- La2FeAlO6 (space group I4/m), neutral La vacancy, 40-atom cell: WC (remark: not the ground state) M<sub>tot</sub> per cell 17 μ_B, largest local spin magnetic moment μ<sub>spin</sub> 3.440 μ_B
- Sc<sub>2</sub>In<sub>2</sub>GaN<sub>5</sub> (space group No. 166), V<sub>Sc</sub><sup>×</sup>, 30 atoms/cell: r2SCAN (remark: doubtful: the moment doesn't fit the electron count, so bands are partly filled on this k-mesh) M<sub>tot</sub> per cell 2.393 μ_B, largest local spin magnetic moment μ<sub>spin</sub> 0.344 μ_B
- ScSH (space group No. 187), Cd<sub>Sc</sub>, site fraction 1/8: PBEsol (remark: doubtful) M<sub>tot</sub> per cell 0.155 μ_B, largest local spin magnetic moment μ<sub>spin</sub> 0.018 μ_B
- lithium orthotantalate (space group No. 13), V<sub>Li</sub><sup>×</sup> (site 6 of 6), 48 atoms/cell: r2SCAN M<sub>tot</sub> per cell 1 μ_B, largest local spin magnetic moment μ<sub>spin</sub> 0.177 μ_B
- Sr2AlNbO6 (space group Fm-3m), Ga substituting for Nb, 1 in 4: WC (remark: doubtful: the moment doesn't fit the electron count, so bands are partly filled on this k-mesh) M<sub>tot</sub> per cell 1.307 μ_B, largest local spin magnetic moment μ<sub>spin</sub> 0.099 μ_B
- indium disilicate (space group No. 227), Se<sub>In</sub>, site fraction 1/8: r²SCAN+D3(BJ)-ATM (remark: doubtful: the cell isn't fully relaxed) M<sub>tot</sub> per cell 1 μ_B, largest local spin magnetic moment μ<sub>spin</sub> 0.291 μ_B
- MgCd<sub>5</sub>Te<sub>6</sub> (space group No. 3), Mg<sub>i</sub><sup>×</sup>, 24 atoms/cell: MS-PBEl (remark: doubtful) M<sub>tot</sub> per cell 0.249 μ_B, largest local spin magnetic moment μ<sub>spin</sub> 0.019 μ_B
- PtS (space group P42/mmc), Re substituting for Pt, 1 in 16: AM05 (remark: doubtful: the cell's symmetry or starting geometry may have kept it from a lower structure) M<sub>tot</sub> per cell 3.013 μ_B, largest local spin magnetic moment μ<sub>spin</sub> 2.037 μ_B
- Hf2TiInN (space group P4/mmm), neutral In-on-Ti antisite, 30-atom cell: r²SCANh (remark: doubtful) M<sub>tot</sub> per cell 3 μ_B, largest local spin magnetic moment μ<sub>spin</sub> 0.527 μ_B
- cubic indium nitride, Li<sub>In</sub>, site fraction 1/27: PBEsol (remark: doubtful) M<sub>tot</sub> per cell 0.158 μ_B, largest local spin magnetic moment μ<sub>spin</sub> 0.020 μ_B
- InGaN<sub>2</sub> (space group No. 115), V<sub>N</sub><sup>×</sup> (next to 4 Ga), 32 atoms/cell: LDA (remark: doubtful) M<sub>tot</sub> per cell 0.005 μ_B, largest local spin magnetic moment μ<sub>spin</sub> 0.000 μ_B
- GaAl<sub>3</sub>N<sub>3</sub>P (space group No. 38), V<sub>P</sub><sup>×</sup>, 64 atoms/cell: PBEsol (remark: doubtful: the moment doesn't fit the electron count, so bands are partly filled on this k-mesh) M<sub>tot</sub> per cell 0.778 μ_B, largest local spin magnetic moment μ<sub>spin</sub> 0.028 μ_B
- C-type gadolinium oxide, K<sub>Gd</sub> (site 1 of 2), site fraction 1/16: PBEsol M<sub>tot</sub> per cell 103 μ_B, largest local spin magnetic moment μ<sub>spin</sub> 6.810 μ_B
- Cs<sub>2</sub>PoCl<sub>2</sub>Br<sub>4</sub> (space group No. 139), S<sub>Br</sub>, site fraction 1/16: PBEsol M<sub>tot</sub> per cell 1 μ_B, largest local spin magnetic moment μ<sub>spin</sub> 0.603 μ_B
- Sc<sub>5</sub>CoZn<sub>4</sub> (space group No. 123), Hg<sub>Zn</sub> (8-fold site), site fraction 1/16: r²SCAN+rVV10 (remark: doubtful) M<sub>tot</sub> per cell 2.098 μ_B
- CaMgPO4F (space group C2/c), neutral Ca vacancy, 32-atom cell: mBJ M<sub>tot</sub> per cell 2 μ_B, largest local spin magnetic moment μ<sub>spin</sub> 0.464 μ_B
- beta-selenium dioxide, Cr<sub>Se</sub> (site 2 of 2), site fraction 1/8: r²SCAN-L M<sub>tot</sub> per cell 2 μ_B, largest local spin magnetic moment μ<sub>spin</sub> 1.853 μ_B
- VSnS<sub>4</sub> (space group No. 74), Vac<sub>Sn</sub><sup>×</sup>, 36 atoms/cell: HSE06 M<sub>tot</sub> per cell 2.715 μ_B, largest local spin magnetic moment μ<sub>spin</sub> 1.091 μ_B
- Ba5Ta4O15 (space group P-3m1), Nb substituting for Ba (site 1 of 3), 1 in 5: r2SCAN (remark: doubtful: the cell isn't fully relaxed) M<sub>tot</sub> per cell 1 μ_B, largest local spin magnetic moment μ<sub>spin</sub> 0.597 μ_B
- cubic double perovskite strontium aluminum tantalate, Fe<sub>Ta</sub>, site fraction 1/4: PBEsol M<sub>tot</sub> per cell 3 μ_B, largest local spin magnetic moment μ<sub>spin</sub> 2.234 μ_B
- MnI<sub>4</sub> (space group No. 2), Fe<sub>Mn</sub>, site fraction 1/6: rVV10 (remark: doubtful: the moment doesn't fit the electron count, so bands are partly filled on this k-mesh) M<sub>tot</sub> per cell 17.25 μ_B, largest local spin magnetic moment μ<sub>spin</sub> 3.154 μ_B
- InGaSeTe (space group No. 186), Pb<sub>In</sub>, site fraction 1/8: PBEsol+D3(BJ) (remark: doubtful: the moment doesn't fit the electron count, so bands are partly filled on this k-mesh) M<sub>tot</sub> per cell 0.558 μ_B, largest local spin magnetic moment μ<sub>spin</sub> 0.067 μ_B
- Ba<sub>2</sub>SH<sub>2</sub> (space group No. 164), Sb<sub>S</sub>, site fraction 1/6: WC M<sub>tot</sub> per cell 1 μ_B, largest local spin magnetic moment μ<sub>spin</sub> 0.352 μ_B
- Fe<sub>5</sub>Ge<sub>3</sub> (space group No. 193), Co<sub>Fe</sub> (8-fold site), site fraction 1/20: r²SCAN+rVV10 (remark: doubtful: the cells may differ in a second way, such as a distortion that only some of them made, so their differences needn't come from the stated change) M<sub>tot</sub> per cell 44 μ_B